- InGaZnO₄ in the amorphous phase, In atom (with a share of the trapped electrons; neighbours O at 2.24, 2.32, 2.33 and 2.45 Å; nearest metal Ga at 3.06 Å; 3.96 Å from the defect) at an O vacancy holding one H (charge -1; as H on metal; the missing O was bonded to 2 In and 1 Ga; nearest metals Ga at 2.1 Å, Ga at 2.3 Å, In at 2.6 Å, In at 2.8 Å and In at 3.5 Å): LAK ΔSCF on r2SCAN geometries (remark: not checked against measurements; a learned potential made the glass; it may ionize in a larger cell; metals trap two of the electrons, and in HSE06 such forms are almost never as stable as charge +1; without the cell's charged background, about 0.2 eV higher per unit of positive charge) In 3d chemical shift in binding energy, referenced to the average of all In sites in the defect-free film -0.95 eV
- amorphous SiO2 with 4.1 Si-CH3 per nm², intact adsorbed Si(OEt)4, coverage 0.69 per nm²: r2SCAN on r2SCAN+rVV10 geometries (remark: one small patch, and a learned potential made the glass) vacuum level with the adsorbate relative to that of the adsorbate-free surface -0.01 eV
- Cu on Ru(0001)-supported pseudomorphic bilayer Re (one adatom): transition-state theory on RPBE with r2SCAN+rVV10's prefactor (remark: not checked against measurements; the added element's arrangement is assumed) rate constant k_hop(25 °C) per path, easiest direction 1.3e+10 s⁻¹, rate constant k_hop(100 °C) per path, easiest direction 3.6e+10 s⁻¹
- α-alumina, interstitial H atom, charge 0, spin 1/2, about S6 symmetry, nucleus: Al with 6 O at 1.85 to 1.97 Å, 5.51 Å from the atom with the most spin, mean of 6 alike: DD-PBE0 on HSE06 geometries (remark: this charge is never the stable one; the isotropic part lacks core polarization) isotropic ²⁷Al HFCC 1.07 MHz, ²⁷Al anisotropic hyperfine constant b (A∥ = a + 2b) 0.13 MHz
- slab model of the tetragonal HfO₂ (110) surface (P42/nmc, free-standing, 6 cation layers), indexed with a = 3.6 Å, b = 3.6 Å, c = 5.2 Å, coverage of 1 H₂O per 26 Å² on each surface: r2SCAN on r2SCAN+rVV10 geometries (remark: the same calculation in r2SCAN+rVV10 missed its lab check; it may have no barrier to the lower form; only metastable) surface energy γ (mean of both faces, relative to the crystal and free H2O at 0 K) 0.8 J m-2
- CuCl₂(001) surface, reaction Cu* + CH3CN(g) → Cu(CH3CN)* at a top Cu atom (originally bonded to 4 Cl), simulation cell with a 1.67 nm² cross-section parallel to the surface: RPBE//r2SCAN+rVV10 (remark: not checked against measurements; a lower magnetic state may exist; a state may be metastable; another spin state is close in energy; includes a change of distant moments; its electronic state is in doubt) reaction energy of ligand uptake 0.31 eV
- OH-terminated 4H-SiC(0001) (one OH per surface Si atom), butanethiol adsorbed, cell footprint 0.98 nm²: transition-state theory on HSE06-D3(BJ)//r2SCAN+rVV10 (remark: not checked against measurements; on the hexagonally stacked one of this polytype's two terraces) log10[k_des,mol (s⁻¹)] at 150 °C 12.0, log10[k_des,mol (s⁻¹)] at 250 °C 13.0
- the gas-phase dissociation Ir(OH)⁺ → Ir + OH⁺: ωB97M-V//ωB97X-D3(BJ) (remark: not checked against measurements) dissociation energy at 0 K 7.63 eV